Computed values

At the r²SCAN level, an additional F atom in a-Ru₅₀Ta₅₀ (in one cell, at the highest saddle of the easiest endless path, with nearby atoms Ta 2.08, Ta 2.08, Ta 2.17, Ta 2.57, Ta 2.63 Å away) (remark: a learned potential made the glass) shows an imaginary vibrational frequency of F in the fixed host (lowest of three modes) of 108 cm⁻¹, a F vibrational frequency (host atoms fixed, middle of three modes) of 317 cm^-1 and a highest of the three F vibrational frequencies with host atoms fixed of 540 cm^-1.
At the r²SCAN level, an extra F atom in amorphous Ti37Al27C36 (in one cell, at the highest saddle of the easiest endless path, with nearby atoms Al 1.78, Ti 2.06, Al 2.21 Å away) (remark: a learned potential made the glass) shows an imaginary vibrational frequency of F in the fixed host (lowest of three modes) of 83 cm⁻¹, a F vibrational frequency (host atoms fixed, middle of three modes) of 175 cm^-1 and a highest of the three F vibrational frequencies with host atoms fixed of 493 cm^-1.